At the GGA-PBEsol level, trigonal InGaPAs (P3m1) (+0.8% biaxial strain in the (10-10) plane) (remark: without LO-TO splitting) shows a highest zone-center phonon of 347 cm-1. At the LDA level, V3SnN (Pm-3m) shows a calculated band gap of 0.00 eV. At the HISS level, Al shows a calculated band gap of 0.00 eV. Experiment gives Al (Fm-3m) a band gap of 0 eV (a metal, no gap). At the GGA-PBEsol level, hP12-WB2 shows a lowest optical phonon at the zone centre (negative if imaginary) of 92.48 cm⁻¹.